alpha-quartz SiO2, C_Si–Mg_Si pair, charge -2, C1 symmetry, atom: the defect's C, with 4 O as neighbours / DFT (r2SCAN) / highest local vibrational mode (LVM) frequency with only this atom allowed to move: 1141 cm^-1 / middle principal Einstein frequency of the atom with the rest of the lattice held fixed: 841 cm^-1 / Einstein wavenumber along the softest principal axis (all other atoms fixed): 778 cm^-1
H–Ge(100)(2×1) with one Ge–H bond per dimer atom, gain peak (mostly the C-H stretch of CH3 bonded to N; the lower in wavenumber of 2 such) in the infrared difference spectrum (after less before, reacting groups only, field normal to the surface, 20 cm-1 line width) of the step Ge-H* + SiMe3(NMe2) → Ge-NMe2* + SiHMe3, 1.3 nm² cell / r2SCAN+rVV10 (remark: not checked against measurements; this method's intensities are noisy on Si and Ge, and weak ones by twofold or more; the product may have lower forms) / IR intensity gained per cell (single-line equivalent at equal height): 16 km/mol
indium- and yttrium-codoped wurtzite AlN, with 8.33% and 8.33% of cation sites occupied, respectively, stress-free, one quasi-random Al40In4Y4N48 cell / r2SCAN+rVV10 / static dielectric constant in the c-plane, strain-clamped: 8.79 / clamped static relative permittivity along the c axis: 10.44
CoSi (cobalt silicide) (P213), F bound to the Si vacancy, F next to 6 Co and 3 Si, including the vacancy's formation, F taken from F2 gas, removed Si referred to the pure element / r2SCAN+rVV10 on rescaled r2SCAN geometries (remark: not checked against measurements) / solution energy without ZPE correction: 2.22 eV / zero-point-corrected dissolution energy (zero-point term from r²SCAN): 2.22 eV